DFT results

Within PBE+D3(BJ), 3R-gallium selenide is found to have a length of lattice vector a of 3.773 Å and a c of 23.75 Å. Experimentally, it has a = 3.755, c = 23.91 Å (γ (3R)).